Calculated properties

crystal & symmetry & case & method & distance from Zn to its nearest atom (in the bulk) [Å] & Löwdin charge of Zn (in the bulk) [e] \\
\hline
Nb & Im-3m & Zn on Nb's site at the 1/2⟨111⟩ 71° mixed dislocation, Burgers vector 1/2⟨111⟩, line along ⟨111⟩, glide plane (110), one defect per 8.5 Å of line & PBEsol & 2.82 & 1.06 \\